formula, system, functional, remark, N-H bond length in the transition state (breaking bond) [angstrom], modulus of the imaginary harmonic frequency of the transition structure on a rigid slab [cm⁻¹], net Bader charge of the adsorbate at the transition state [e], ZPE correction to the forward barrier [eV]
"CH2NH* → CH2N* + H* step on the (001) face of Al/Cu-terminated η2-CuAl, indexed with b < c < a", -, rev-vdW-DF2, -, 1.58, 1050, -0.98, -0.24
Hf(NH3)Br3(a) → Hf(NH2)Br3(a) + H(a) on HfN(100)-Hf/N, -, rev-vdW-DF2, "the barrier may be too low, as DFT didn't follow the whole path", 1.29, 1162, -0.74, -0.17
CH3NH(a) → CH3N(a) + H(a) on the Al-terminated (100) face of NiAl, -, rev-vdW-DF2, -, 1.61, 1280, -1.85, -0.23
the reaction HMe-amd* → Me-amd* + H* on Co(0001), "HMe-amd: N,N'-dimethylacetamidine, Me-amd: N,N'-dimethylacetamidinate", rev-vdW-DF2, -, 1.40, 1154, -0.31, -0.19